[r2SCAN ΔSCF on r2SCAN+rVV10 geometries] adsorbate-free Ru(0001), surface Ru atom (bonded to 9 Ru, and to O of the adsorbate; 0.1 Å above the adsorbate-free surface's top heavy atom) beside intact adsorbed HCOOH, coverage 0.99 per nm² (remark: at best metastable, as a reacted form is lower): core-level Ru 3d5/2 binding energy (from the Fermi level, calibrated to one measured line) = 279.85 eV, core-level Ru 3d5/2 binding-energy shift (relative to the substrate's own line) = -0.14 eV, initial-state part of the Ru 3d5/2 shift (relative to the substrate's own line) = -0.10 eV, final-state (screening) part of the Ru 3d5/2 shift (relative to the substrate's own line) = -0.04 eV